PBEsol (partly with r2SCAN force constants) + T-matrix and Boltzmann transport predicts that a Sn substitutional on Si in 4H-SiC (polytype 4H, site Si_h, charge state 0, N_def = 1E20 cm^-3) (remark: the same calculation in r2SCAN missed its lab check; from a small supercell, whose images affect the defect strongly) has a mean phonon-defect scattering rate from the force-constant change alone (2 THz) of 0.019 ns⁻¹, a mean phonon-defect scattering rate from the force-constant change alone (3 THz) of 0.12 ns⁻¹, a mean phonon-defect scattering rate from the force-constant change alone (4 THz) of 0.53 ns⁻¹, a mean phonon-defect scattering rate from the force-constant change alone (6 THz) of 6.9 ns⁻¹, a mean phonon-defect scattering rate from the force-constant change alone (8 THz) of 52 ns⁻¹ and a mean phonon-defect scattering rate from the force-constant change alone (12 THz) of 17 ns⁻¹.